Computed values

CO2* → CO* + O* on Rh(111) with 9.9 × 10¹⁴ O atoms/cm² present beforehand, A = 1.01 nm² by RPBE//rev-vdW-DF2 (remark: the layer rearranges into a higher form than its reference, and a lower one may exist; the search may have missed a lower arrangement of the layer; the reactant is unbound in this method, so this means little) → activation barrier relative to the adsorbed reactant 2.88 eV
Al3Ir in P63/mmc, no. 194, Ir self-interstitial by RPBE + transition-state theory with r2SCAN vibrations (remark: the same calculation in r2SCAN missed its lab check on diffusion in compounds; a lower path may exist; may depend on the cell's size; may not be converged with the cell's size; the crystal distorts easily, so it may depend on the cell) → base-10 logarithm of the point-defect diffusivity (cm²/s) at 300 °C for migration within the basal plane -11.5